Q: What does GGA-PBEsol give for NaGaSe2 (space group I-42d)?
A: The density is 3.99 g/cm³.

Task: estimate the r2SCAN+rVV10 with independent particles and HSE06's gap, at 589 nm result for TcF7 (space group Aea2, no. 41).
Answer: birefringence at 589 nm, if that lies below the direct gap 0.034 and refractive index at 589 nm, if that lies below the direct gap 1.95

Q: What does r²SCAN give for BaMgGeS4 (space group I-4, no. 82)?
A: The net moment is 0.0 μB/atom.

Q: What does r²SCAN give for GeS2 (space group P4_2/nmc, no. 137)?
A: The theoretical least direct gap is 1.79 eV.